crystal & symmetry & theory & remark & E$_{form}$ [eV/atom] \\
\hline
Be$_2$Si$_2$PSb$_3$ & C2, monoclinic & r2SCAN+D4 & - & -0.05 \\
BaAgO$_2$ & P4/mmm, tetragonal & SevenNet-l3i5 (machine-learned potential) & - & -1.43 \\
PtAg$_5$ & P-6m2, hexagonal & SCAN & doubtful: it includes the strain energy of another functional's geometry & -0.01 \\
Ti$_3$Pt$_2$PdGa$_2$Al & Amm2, orthorhombic & DFT (LDA) & doubtful: it includes the strain energy of another functional's geometry & -0.82 \\